DFT results

Task: estimate the DFT-r2SCAN result for CuPt3 (I4/mmm).
Answer: c-axis resistivity–mean free path product 9.723 10⁻¹⁶ Ω m² and structural energy difference relative to the Cmmm form 43.18 meV per atom